DFT results

With r²SCAN, we obtain for AuPt3As8 (R-3) a rigidity modulus of 72.6 GPa, a Young modulus of 185 GPa, a Poisson's ratio σ of 0.27, a D_calc of 10.3 g/cc, an incompressibility K of 137 GPa and a universal anisotropic index of 0.55.
Calculations on ScNi2 (Fd-3m) with r²SCAN yield an average net Bader charge per Sc atom of 1.50 e and an average net Bader charge per Ni atom of -0.75 e.